{"compound": "ZrNi2Sn2", "space_group": "P4/nmm, tetragonal", "method": "DFT-r2SCAN", "average interband ε₂ between 800 and 2500 nm": 31}
{"compound": "TbIrGe", "space_group": "Pnma", "method": "DFT-r2SCAN", "imaginary part of the interband dielectric function at 0.5 eV": 26, "imaginary part of the interband dielectric function at 0.75 eV": 22, "imaginary part of the interband dielectric function at 1 eV": 26, "imaginary part of the interband dielectric function at 1.25 eV": 24, "imaginary part of the interband dielectric function at 1.5 eV": 20, "imaginary part of the interband dielectric function at 2 eV": 13}